Relaxed structures from a DFT study of a Ga vacancy near the interface of Al2SiO5 on GaN(0001)

They can include metastable forms and reference structures, such as a clean host or a free molecule. Learned potentials proposed many of the starting structures, and made any amorphous part.

A periodic cell (Al30Ga74H4N75O76Si15, charge +1), relaxed in r2SCAN:
274
Lattice="11.4785 0 0 -0.4415 11.47 0 0.5053 -0.5656 23.5528" pbc="T T T"
N 3.588 0.911 0.013
N 0.995 10.115 0.043
N 0.454 1.647 0.058
N 2.685 3.939 0.053
N 8.061 5.548 0.089
N 10.288 7.834 0.067
N 7.232 8.582 0.054
N 9.374 10.853 0.083
Ga 8.457 0.715 0.499
Ga 5.382 1.485 0.486
Ga 7.56 3.725 0.542
Ga 4.491 4.494 0.547
Ga 3.639 7.539 0.452
Ga 5.849 9.826 0.549
Ga 10.679 2.996 0.639
Ga 1.407 5.266 0.588
Ga 9.872 5.989 0.595
Ga 6.677 6.811 0.639
Ga 2.824 10.543 0.566
Ga 2.236 2.17 0.662
Ga 0.594 8.308 0.654
Ga 8.932 9.06 0.724
Ga -0.336 11.36 0.71
N 3.626 7.604 2.42
N 8.476 0.682 2.486
N 5.393 1.444 2.476
N 7.587 3.735 2.509
N 4.483 4.476 2.519
N 1.427 5.257 2.539
N 5.853 9.883 2.52
N 2.759 10.611 2.542
N 2.28 2.154 2.587
N 10.686 2.973 2.593
N 9.823 6.033 2.558
N 6.671 6.788 2.629
N 0.596 8.293 2.623
N 8.948 9.073 2.643
N -0.349 11.348 2.635
Ga 5.823 3.236 3.144
Ga 4.855 6.287 3.098
Ga 1.962 7.01 3.135
Ga 4.09 9.343 3.139
Ga 6.718 0.189 3.162
Ga 3.644 0.915 3.181
Ga 0.518 1.681 3.231
Ga 8.903 2.472 3.17
Ga 2.734 3.946 3.175
Ga 11.144 4.765 3.197
Ga 8.033 5.524 3.202
Ga 10.284 7.797 3.209
Ga 7.142 8.571 3.237
Ga 1.017 10.099 3.212
Ga 9.341 10.876 3.223
N 4.117 6.231 4.952
N 2.498 6.658 4.995
N 6.725 0.247 5.13
N 3.64 0.916 5.148
N 8.927 2.476 5.132
N 5.807 3.289 5.114
N 2.709 3.826 5.134
N 8.199 5.408 5.092
N 7.18 8.753 5.125
N 4.107 9.427 5.125
N 0.515 1.679 5.185
N 11.204 4.78 5.153
N 10.301 7.821 5.176
N 1.014 10.133 5.181
N 9.367 10.892 5.177
Ga 11.55 -0.063 5.839
Ga 8.489 0.704 5.796
Ga 5.382 1.496 5.777
Ga 2.288 2.127 5.825
Ga 10.691 2.994 5.778
Ga 7.577 3.765 5.777
Ga 4.408 4.468 5.771
Ga 1.507 5.16 5.788
Ga 9.836 6.027 5.791
Ga 8.888 9.087 5.808
Ga 5.865 9.926 5.799
Ga 2.781 10.646 5.838
Ga 0.378 8.546 5.939
Ga 3.795 7.78 5.958
N 8.509 0.701 7.745
N 5.379 1.487 7.725
N 10.706 2.989 7.731
N 7.599 3.739 7.724
N 4.49 4.529 7.713
N 1.453 5.284 7.728
N 9.849 6.047 7.727
N 11.576 -0.096 7.801
N 2.301 2.197 7.794
N 3.662 7.613 7.819
N 0.577 8.366 7.802
N 8.947 9.102 7.757
N 5.826 9.907 7.754
N 2.757 10.627 7.8
N 6.699 6.819 7.88
Ga 8.05 5.55 8.279
Ga 7.151 8.598 8.337
Ga 6.724 0.232 8.352
Ga 3.65 0.94 8.431
Ga 0.52 1.706 8.41
Ga 8.942 2.491 8.376
Ga 5.821 3.272 8.365
Ga 2.754 4.001 8.409
Ga 11.165 4.766 8.363
Ga 4.955 6.281 8.417
Ga 1.904 7.05 8.403
Ga 10.256 7.817 8.397
Ga 9.352 10.879 8.436
Ga 4.092 9.379 8.494
Ga 1.01 10.173 8.516
N 8.089 5.553 10.229
N 6.717 0.248 10.271
N 8.956 2.502 10.335
N 5.814 3.282 10.31
N 11.18 4.764 10.31
N 1.9 7.063 10.327
N 10.314 7.825 10.323
N 7.148 8.59 10.307
N 3.644 0.924 10.397
N 0.504 1.7 10.367
N 2.744 4.012 10.371
N 4.93 6.263 10.38
N 4.079 9.319 10.422
N 9.315 10.867 10.413
N 0.988 10.182 10.508
Ga 5.41 1.484 10.948
Ga 2.288 2.212 10.901
Ga 7.603 3.805 10.851
Ga 9.837 6.04 10.864
Ga 6.725 6.783 10.875
Ga 5.856 9.909 10.914
Ga 8.445 0.73 10.971
Ga 10.703 3.017 10.991
Ga 1.439 5.308 10.98
Ga 0.592 8.331 10.965
Ga 8.91 9.034 11.003
Ga 11.488 -0.051 11.07
Ga 4.503 4.515 11.069
Ga 3.644 7.534 11.134
Ga 2.824 10.61 11.156
H 8.983 8.653 12.485
O 6.026 10.393 12.614
O 7.577 3.841 12.699
O 9.799 5.685 12.705
O 6.848 6.416 12.666
O 8.36 1.099 12.836
O 5.46 1.829 12.804
O 2.238 2.091 12.758
O 0.981 8.196 12.762
O 11.095 0.381 12.914
O 11.108 3.167 12.89
O 4.156 4.167 12.927
O 1.188 5.465 12.873
O 3.574 7.08 12.906
O 3.321 10.437 12.91
Al 7.119 2.273 13.413
Al 0.62 1.788 13.531
Al 11.14 4.841 13.506
Al 8.195 5.437 13.51
Al 3.871 2.245 13.616
Al 2.162 6.658 13.813
Al 9.511 0.193 13.894
O 8.148 10.096 14.009
Si 6.459 10.093 14.101
Si 0.559 8.832 14.191
Al 6.351 7.053 14.27
Si 2.876 10.803 14.402
Si 4.284 4.769 14.462
O 10.493 8.888 14.45
O 1.334 10.219 14.452
O 8.126 7.042 14.615
O 5.936 8.661 14.603
O 3.466 0.903 14.66
O 5.571 5.605 14.843
O 8.778 4.482 14.875
Al 8.841 8.634 14.855
O 7.12 2.416 15.081
O 4.097 3.256 15.146
O 2.955 5.517 15.114
O 1.161 7.552 15.088
O 6.489 -0.27 15.168
O 0.796 1.745 15.202
O 11.203 5.26 15.277
O 9.735 0.771 15.47
O 3.56 10.286 15.858
Si 9.771 4.768 16.042
Al 0.099 6.769 16.441
O 8.629 9.244 16.419
Al 1.077 0.859 16.595
Si 6.687 2.45 16.577
Al 5.622 -0.366 16.658
O 5.321 1.53 16.843
Al 3.653 2.406 16.76
O 10.112 3.393 16.887
O 0.768 10.609 16.888
Al 9.503 1.375 17.02
O 1.76 3.531 17.001
Al 2.775 5.053 16.983
O 9.696 6.131 16.96
O 6.621 3.905 17.22
O 2.704 1 17.319
O 1.461 6.198 17.427
O 11.158 8.177 17.387
Al 2.662 10.657 17.408
O 7.783 1.609 17.522
Al 11.712 3.263 17.749
O 4.016 3.898 17.749
O 3.891 6.626 17.695
O 6.707 6.804 17.733
Si 8.149 9.71 17.833
O 6.534 10.132 17.753
O 11.311 1.407 17.9
Si 0.392 9.444 17.973
O 9.37 -0.271 18.229
Al 8.428 6.747 18.228
O 2.026 9.074 18.198
O 4.22 10.822 18.224
Al 2.412 7.345 18.446
Si 5.319 6.909 18.525
Al 5.572 4.087 18.592
O 8.447 8.456 18.827
O 11.316 4.106 19.227
Al 5.452 10.075 19.218
O 11.242 10.201 19.218
Al 10.747 0.154 19.259
O 8.812 5.314 19.268
O 4.96 8.311 19.297
Al 7.543 1.716 19.377
O 9.16 2.542 19.441
O 5.387 5.589 19.547
O 6.203 2.808 19.627
Si 9.733 4.091 19.678
O 7.117 0.063 19.954
O 2.063 6.965 20.045
O 10.667 0.894 20.912
O 5.353 10.032 21.077
O 1.739 -0.382 21.309
O 7.658 1.953 21.338
O 1.405 2.547 21.285
O 10.078 3.815 21.308
O 2.323 4.709 21.275
O 9.387 7.281 21.308
O 6.357 7.483 21.337
O 4.607 2.596 21.395
O 2.927 9.041 21.351
O 8.044 9.838 21.357
Al 9.423 2.132 21.546
Si 6.237 2.918 21.496
Al 0.444 4.216 21.513
O 6.7 4.461 21.488
Al 5.673 5.86 21.485
O 0.284 6.014 21.462
Si 2.411 6.336 21.477
O 4.049 6.667 21.498
Al 4.611 8.433 21.48
O 0.227 8.638 21.451
Si 6.764 10.795 21.476
Al 7.93 8.12 21.699
Al 0.818 0.977 21.755
Al 3.04 3.184 21.758
Si 1.517 9.578 21.811
Si 10.875 7.303 21.857
H 4.053 0.344 22.545
H 8.517 5.004 22.622
H 9.88 10.209 22.616
N 7.182 -0.35 23.254
N 2.309 6.503 23.349
N 9.457 1.922 23.438
N 6.308 2.678 23.404
N 11.68 4.152 23.483
N 5.475 5.696 23.513
N 4.639 8.744 23.454

A periodic cell (Al30Ga74H4N75O76Si15, charge +2, net moment 1 μB), relaxed in r2SCAN:
274
Lattice="11.4785 0 0 -0.4415 11.47 0 0.5053 -0.5656 23.5528" pbc="T T T"
N 3.575 0.879 0.035
N 10.288 7.796 0.049
N 0.976 10.094 0.038
N 0.453 1.619 0.062
N 2.675 3.912 0.068
N 8.073 5.49 0.056
N 7.219 8.56 0.116
N 9.374 10.84 0.07
Ga 8.445 0.68 0.509
Ga 5.367 1.452 0.503
Ga 7.556 3.667 0.529
Ga 6.666 6.72 0.53
Ga 3.612 7.495 0.496
Ga 5.795 9.833 0.493
Ga 10.674 2.963 0.633
Ga 4.48 4.45 0.554
Ga 1.4 5.246 0.599
Ga 9.882 5.951 0.573
Ga 0.585 8.287 0.645
Ga 2.794 10.513 0.58
Ga 2.226 2.147 0.679
Ga 8.982 9.049 0.662
Ga -0.34 11.341 0.723
N 8.453 0.617 2.502
N 5.392 1.377 2.496
N 7.587 3.674 2.499
N 4.496 4.431 2.532
N 9.828 5.995 2.538
N 3.597 7.523 2.507
N 5.806 9.838 2.511
N 2.275 2.137 2.611
N 10.674 2.929 2.588
N 1.42 5.247 2.563
N 6.702 6.713 2.561
N 0.543 8.291 2.585
N 8.94 9.042 2.628
N 2.741 10.569 2.556
Ga 7.133 8.524 2.698
N -0.38 11.321 2.65
Ga 5.824 3.169 3.144
Ga 8.057 5.457 3.118
Ga 4.91 6.23 3.103
Ga 6.705 0.121 3.2
Ga 3.629 0.877 3.194
Ga 0.51 1.649 3.246
Ga 8.901 2.406 3.169
Ga 2.734 3.943 3.177
Ga 11.141 4.714 3.191
Ga 1.866 7.014 3.21
Ga 10.268 7.757 3.222
Ga 4.049 9.289 3.173
Ga 0.987 10.071 3.235
Ga 9.325 10.833 3.258
N 8.249 5.297 5.034
N 4.695 6.18 5.029
N 8.916 2.373 5.134
N 5.836 3.15 5.11
N 2.733 3.936 5.142
N 11.162 4.702 5.142
N 4.064 9.31 5.144
N 6.72 0.011 5.175
N 3.626 0.89 5.158
N 0.514 1.631 5.196
N 1.839 7.03 5.163
N 10.261 7.788 5.173
N 0.978 10.088 5.187
N 9.295 10.734 5.215
Ga 8.468 0.604 5.83
Ga 5.389 1.374 5.789
Ga 2.295 2.162 5.814
Ga 10.68 2.929 5.785
Ga 7.581 3.645 5.769
Ga 4.512 4.415 5.768
Ga 1.443 5.234 5.789
Ga 9.886 6.005 5.778
Ga 3.594 7.562 5.797
Ga 0.554 8.322 5.836
Ga 2.737 10.6 5.834
Ga 11.103 11.321 5.848
Ga 8.943 8.938 5.969
Ga 5.748 9.731 5.957
N 7.012 7.92 6.232
N 6.814 7.126 7.409
N 5.385 1.509 7.728
N 10.704 2.999 7.73
N 7.601 3.808 7.699
N 4.539 4.574 7.699
N 1.455 5.295 7.731
N 9.885 6.085 7.702
N 3.633 7.628 7.726
N 11.584 -0.065 7.805
N 8.502 0.725 7.77
N 2.322 2.237 7.779
N 0.583 8.384 7.784
N 2.749 10.645 7.795
N 8.99 9.159 7.872
N 5.806 9.951 7.858
Ga 8.089 5.636 8.191
Ga 4.946 6.374 8.306
Ga 6.717 0.282 8.397
Ga 3.646 0.955 8.429
Ga 0.54 1.73 8.405
Ga 8.946 2.526 8.382
Ga 5.831 3.299 8.366
Ga 2.774 4.041 8.396
Ga 11.176 4.772 8.362
Ga 1.889 7.075 8.399
Ga 10.321 7.851 8.428
Ga 7.204 8.774 8.499
Ga 4.046 9.374 8.491
Ga 0.997 10.166 8.498
Ga 9.387 10.947 8.489
N 8.058 5.626 10.134
N 6.721 0.285 10.303
N 8.953 2.545 10.332
N 5.818 3.315 10.298
N 11.174 4.789 10.3
N 4.97 6.32 10.273
N 1.908 7.086 10.322
N 10.327 7.847 10.342
N 3.648 0.952 10.392
N 0.514 1.732 10.363
N 2.756 4.051 10.356
N 7.154 8.633 10.383
N 4.072 9.34 10.42
N 0.986 10.204 10.505
N 9.321 10.909 10.45
Ga 7.601 3.861 10.821
Ga 9.827 6.068 10.84
Ga 2.299 2.25 10.898
Ga 6.724 6.823 10.889
Ga 8.449 0.771 10.998
Ga 5.407 1.522 10.957
Ga 10.707 3.043 10.992
Ga 4.514 4.566 11.034
Ga 1.437 5.334 10.974
Ga 0.606 8.353 10.981
Ga 5.831 9.953 10.959
Ga 11.506 -0.019 11.085
Ga 3.652 7.553 11.105
Ga 8.946 9.069 11.064
Ga 2.813 10.637 11.154
H 9.067 8.674 12.527
O 6.029 10.455 12.644
O 7.58 3.879 12.67
O 9.783 5.697 12.673
O 6.84 6.428 12.657
O 5.471 1.864 12.803
O 2.249 2.125 12.754
O 1.01 8.219 12.776
O 11.111 0.41 12.922
O 8.381 1.141 12.853
O 11.114 3.192 12.885
O 4.178 4.206 12.899
O 1.177 5.494 12.862
O 3.592 7.061 12.864
O 3.322 10.468 12.905
Al 7.131 2.315 13.408
Al 0.632 1.82 13.534
Al 11.128 4.869 13.497
Al 8.196 5.457 13.509
Al 3.881 2.271 13.609
Al 2.17 6.685 13.791
Al 9.526 0.216 13.904
O 8.163 10.121 14.021
Si 6.475 10.123 14.121
Si 0.578 8.855 14.207
Al 6.356 7.075 14.269
Si 4.294 4.798 14.44
Si 2.884 10.832 14.401
O 10.514 8.894 14.483
O 1.341 10.252 14.456
O 8.133 7.054 14.598
O 5.944 8.684 14.593
O 3.48 0.931 14.661
O 5.583 5.625 14.838
O 8.806 4.484 14.85
Al 8.852 8.649 14.855
O 7.12 2.443 15.077
O 4.102 3.285 15.127
O 2.964 5.542 15.095
O 1.19 7.574 15.094
O 6.514 -0.254 15.204
O 0.809 1.762 15.203
O 11.203 5.287 15.269
O 9.76 0.774 15.484
O 3.564 10.305 15.856
Si 9.776 4.777 16.039
Al 0.112 6.78 16.427
O 8.617 9.221 16.432
Al 1.064 0.85 16.585
Si 6.684 2.451 16.573
Al 5.618 -0.36 16.669
Al 3.64 2.407 16.734
O 5.313 1.539 16.841
O 10.119 3.41 16.896
O 0.762 10.601 16.892
Al 9.499 1.363 17.033
O 1.762 3.537 16.993
Al 2.779 5.056 16.964
O 9.681 6.133 16.958
O 6.635 3.899 17.235
O 2.694 0.999 17.309
O 1.462 6.193 17.419
O 11.158 8.166 17.398
Al 2.656 10.659 17.407
O 7.774 1.596 17.518
Al 0.241 3.262 17.749
O 4.018 3.898 17.732
O 3.891 6.628 17.702
O 6.704 6.797 17.745
Si 8.141 9.694 17.845
O 6.525 10.112 17.77
O 11.305 1.403 17.901
Si 0.392 9.436 17.977
O 9.361 -0.282 18.238
Al 8.429 6.738 18.228
O 2.027 9.069 18.202
O 4.212 10.817 18.232
Al 2.402 7.336 18.447
Si 5.315 6.898 18.531
Al 5.564 4.07 18.587
O 8.441 8.444 18.848
Al 5.438 10.059 19.224
O 11.24 10.19 19.224
Al 10.748 0.144 19.253
O 11.323 4.07 19.256
O 8.821 5.303 19.275
O 4.961 8.29 19.333
Al 7.531 1.696 19.368
O 9.149 2.52 19.448
O 6.192 2.791 19.636
O 5.384 5.572 19.552
Si 9.729 4.069 19.68
O 7.101 0.042 19.959
O 2.052 6.942 20.045
O 10.663 0.87 20.914
O 5.341 10.011 21.097
O 1.736 -0.404 21.308
O 7.645 1.922 21.346
O 1.402 2.519 21.289
O 10.063 3.787 21.315
O 2.32 4.681 21.279
O 9.369 7.258 21.327
O 4.596 2.56 21.41
O 6.35 7.451 21.383
O 0.214 8.615 21.445
O 2.914 9.015 21.354
O 8.029 9.821 21.384
Al 9.416 2.1 21.536
Si 6.223 2.887 21.491
Al 0.44 4.181 21.485
O 6.68 4.433 21.508
Al 5.647 5.827 21.465
O 0.271 5.981 21.452
Si 2.404 6.309 21.474
O 4.037 6.642 21.497
Al 4.591 8.403 21.471
Si 6.749 10.783 21.476
Al 7.919 8.104 21.696
Al 0.814 0.951 21.755
Al 3.032 3.155 21.767
Si 10.872 7.273 21.838
Si 1.505 9.557 21.805
H 4.037 0.317 22.566
H 8.559 4.915 22.586
H 9.886 10.22 22.601
N 7.166 -0.376 23.264
N 9.452 1.876 23.436
N 6.298 2.639 23.417
N 2.299 6.474 23.356
N 11.682 4.117 23.478
N 5.437 5.656 23.518
N 4.6 8.698 23.471

A periodic cell (Al30Ga74H4N75O76Si15, charge +3), relaxed in r2SCAN:
274
Lattice="11.4785 0 0 -0.4415 11.47 0 0.5053 -0.5656 23.5528" pbc="T T T"
N 3.574 0.946 0.025
N 0.981 10.15 0.032
N 0.453 1.686 0.059
N 2.678 3.978 0.076
N 8.071 5.565 0.08
N 10.29 7.849 0.074
N 7.219 8.63 0.13
N 9.374 10.906 0.073
Ga 8.441 0.755 0.488
Ga 5.363 1.527 0.491
Ga 3.624 7.548 0.501
Ga 5.795 9.903 0.481
Ga 10.672 3.025 0.634
Ga 7.558 3.756 0.565
Ga 4.482 4.523 0.572
Ga 1.403 5.308 0.608
Ga 9.868 6.009 0.608
Ga 6.658 6.788 0.552
Ga 0.598 8.344 0.638
Ga 2.798 10.577 0.557
Ga 2.228 2.214 0.674
Ga 8.984 9.113 0.662
Ga -0.329 11.404 0.7
N 8.456 0.719 2.49
N 5.383 1.473 2.487
N 4.492 4.511 2.54
N 3.599 7.578 2.504
N 5.801 9.93 2.514
N 2.74 10.639 2.541
N 2.278 2.204 2.608
N 10.674 2.994 2.595
N 7.589 3.803 2.576
N 1.412 5.307 2.577
N 9.791 6.053 2.606
N 6.682 6.81 2.564
N 0.555 8.346 2.583
N 8.946 9.122 2.643
N -0.362 11.392 2.63
Ga 7.128 8.611 2.689
Ga 6.701 0.228 3.139
Ga 4.039 9.342 3.127
Ga 3.627 0.942 3.175
Ga 0.518 1.719 3.229
Ga 8.899 2.507 3.175
Ga 5.811 3.262 3.154
Ga 2.741 4.008 3.184
Ga 11.137 4.775 3.196
Ga 8.003 5.601 3.213
Ga 4.902 6.298 3.208
Ga 1.883 7.067 3.217
Ga 10.282 7.822 3.197
Ga 0.991 10.13 3.206
Ga 9.337 10.935 3.191
N 6.723 0.2 5.119
N 8.904 2.504 5.147
N 5.832 3.252 5.128
N 4.881 6.27 5.091
N 4.034 9.342 5.113
N 3.625 0.929 5.151
N 0.523 1.705 5.187
N 2.734 3.967 5.152
N 11.14 4.755 5.155
N 1.866 7.062 5.176
N 10.301 7.825 5.161
N 0.965 10.129 5.173
N 9.344 10.91 5.154
N 7.982 5.675 5.33
Ga 4.509 4.563 5.739
Ga 11.598 -0.051 5.835
Ga 8.477 0.721 5.808
Ga 5.355 1.511 5.779
Ga 2.303 2.213 5.806
Ga 10.684 2.98 5.799
Ga 7.556 3.729 5.823
Ga 1.457 5.263 5.783
Ga 9.93 6.052 5.825
Ga 3.689 7.515 5.763
Ga 0.624 8.343 5.827
Ga 5.559 10.099 5.848
Ga 2.704 10.637 5.815
Ga 9.254 9.186 5.882
N 7.362 6.787 5.955
N 7.191 6.764 7.219
N 8.507 0.659 7.745
N 5.382 1.439 7.723
N 10.704 2.954 7.747
N 4.513 4.473 7.72
N 1.465 5.251 7.739
N 9.914 6.012 7.739
N 3.652 7.548 7.733
N 8.976 9.094 7.738
N 5.822 9.845 7.693
N 11.572 -0.113 7.794
N 2.307 2.168 7.78
N 7.605 3.662 7.75
N 0.575 8.354 7.78
N 2.753 10.591 7.778
Ga 7.182 8.581 8.229
Ga 8.171 5.401 8.298
Ga 6.732 0.207 8.36
Ga 3.641 0.896 8.43
Ga 0.529 1.675 8.419
Ga 8.963 2.429 8.413
Ga 5.819 3.215 8.402
Ga 2.736 3.945 8.41
Ga 11.208 4.711 8.393
Ga 1.857 7.037 8.404
Ga 10.312 7.793 8.412
Ga 4.043 9.297 8.449
Ga 4.642 6.162 8.516
Ga 0.996 10.13 8.502
Ga 9.369 10.882 8.468
N 7.12 8.498 10.14
N 8.071 5.521 10.19
N 6.709 0.192 10.259
N 5.811 3.233 10.33
N 11.172 4.725 10.325
N 1.895 7.024 10.327
N 10.305 7.795 10.325
N 3.638 0.883 10.389
N 0.497 1.661 10.368
N 8.95 2.455 10.357
N 2.742 3.977 10.373
N 4.923 6.222 10.375
N 4.063 9.267 10.377
N 9.302 10.819 10.421
N 0.98 10.149 10.5
Ga 5.848 9.833 10.85
Ga 2.282 2.172 10.912
Ga 7.597 3.763 10.871
Ga 9.836 6.011 10.873
Ga 6.723 6.746 10.865
Ga 8.431 0.677 11.002
Ga 5.4 1.427 10.965
Ga 10.7 2.976 11.02
Ga 1.433 5.27 11.006
Ga 0.587 8.302 10.973
Ga 8.869 8.977 10.979
Ga 11.486 -0.09 11.09
Ga 4.496 4.451 11.105
Ga 3.617 7.515 11.158
Ga 2.817 10.569 11.152
H 8.761 8.562 12.439
O 6.112 10.251 12.545
O 6.833 6.391 12.642
O 7.564 3.814 12.707
O 9.782 5.649 12.696
O 8.343 1.055 12.847
O 5.457 1.785 12.807
O 2.23 2.062 12.758
O 0.995 8.15 12.755
O 11.086 0.354 12.917
O 11.098 3.134 12.899
O 4.151 4.123 12.94
O 1.173 5.425 12.888
O 3.576 7.017 12.903
O 3.35 10.369 12.893
Al 7.113 2.238 13.43
Al 0.616 1.759 13.549
Al 11.117 4.807 13.531
Al 8.186 5.411 13.527
Al 3.862 2.202 13.63
Al 2.16 6.613 13.83
Al 9.505 0.158 13.915
O 8.152 10.065 14.042
Si 6.463 10.046 14.077
Si 0.556 8.792 14.18
Al 6.335 7.027 14.263
O 10.483 8.835 14.401
O 1.333 10.18 14.421
Si 2.881 10.748 14.385
Si 4.287 4.727 14.479
O 3.457 0.846 14.633
O 8.11 7.006 14.6
O 5.923 8.632 14.611
O 5.587 5.558 14.824
O 8.823 4.449 14.861
Al 8.843 8.595 14.866
O 6.447 -0.285 15.094
O 7.134 2.41 15.091
O 2.967 5.489 15.128
O 1.162 7.525 15.087
O 0.802 1.748 15.215
O 4.092 3.214 15.156
O 11.213 5.244 15.295
O 9.74 0.763 15.473
O 3.559 10.244 15.844
Si 9.779 4.753 16.059
O 8.657 9.18 16.444
Al 0.101 6.757 16.451
Al 5.628 -0.387 16.621
Al 1.091 0.867 16.611
Si 6.702 2.447 16.587
O 5.341 1.519 16.844
Al 3.676 2.399 16.796
O 10.115 3.39 16.923
O 0.77 10.61 16.876
Al 9.518 1.363 17.026
O 1.763 3.519 17.047
Al 2.773 5.042 17.006
O 9.688 6.127 16.959
O 6.638 3.903 17.228
O 2.724 0.989 17.319
O 1.46 6.188 17.44
O 11.164 8.173 17.383
Al 2.671 10.642 17.393
O 7.804 1.619 17.535
O 3.89 6.636 17.719
O 6.703 6.81 17.727
O 6.545 10.134 17.723
Al 11.713 3.262 17.792
O 4.036 3.905 17.756
Si 8.157 9.702 17.834
O 11.315 1.405 17.922
Si 0.395 9.445 17.963
O 9.382 -0.281 18.224
Al 8.425 6.763 18.228
O 2.028 9.074 18.192
O 4.232 10.809 18.197
Si 5.322 6.925 18.53
Al 2.4 7.346 18.454
Al 5.59 4.107 18.597
O 8.425 8.464 18.863
Al 5.466 10.089 19.201
O 11.249 10.193 19.217
Al 10.752 0.143 19.268
O 11.312 4.108 19.271
O 8.814 5.343 19.287
O 4.987 8.323 19.323
Al 7.533 1.728 19.375
O 9.137 2.566 19.501
O 6.202 2.828 19.648
O 5.405 5.607 19.559
Si 9.722 4.117 19.708
O 7.115 0.067 19.926
O 2.042 6.991 20.06
O 10.658 0.904 20.921
O 5.351 10.06 21.084
O 1.727 -0.354 21.304
O 1.401 2.579 21.299
O 10.062 3.84 21.341
O 2.319 4.737 21.289
O 7.625 1.922 21.368
O 4.605 2.617 21.429
O 9.365 7.311 21.351
O 6.356 7.505 21.391
O 2.919 9.068 21.351
O 8.037 9.886 21.393
Al 9.404 2.151 21.533
Si 6.233 2.936 21.506
Al 0.437 4.238 21.505
O 6.707 4.477 21.511
Al 5.666 5.874 21.474
O 0.255 6.026 21.464
Si 2.422 6.361 21.481
O 4.05 6.692 21.488
Al 4.6 8.454 21.465
O 0.212 8.66 21.461
Si 6.751 10.845 21.465
Al 7.92 8.167 21.699
Al 0.813 1.007 21.751
Al 3.037 3.215 21.775
Si 1.506 9.606 21.796
Si 10.869 7.319 21.854
H 4.037 0.39 22.556
H 8.563 4.982 22.61
H 9.88 10.28 22.604
N 7.161 -0.312 23.261
N 9.443 1.956 23.449
N 6.309 2.714 23.44
N 2.308 6.531 23.356
N 11.677 4.186 23.508
N 5.445 5.715 23.509
N 4.603 8.755 23.471
